First-principles data

Y2Sc2AlInN6 [P2/m], -4.5% biaxial strain in the (001) plane, other dimensions held; r2SCAN (remark: doubtful); electron effective mass m* 0.38 m₀
Sb4Se3Te3, sheet, in-plane ε_xx = ε_yy = +1.5%; PBE+D3(BJ); electron effective mass m* 0.11 m₀
monoclinic AgScBr4 [#10]; PBE+D3(BJ) (remark: doubtful); electron effective mass m* 1.51 m₀
monoclinic AlGa5N6 [#8]; LDA; electron effective mass m* 0.19 m₀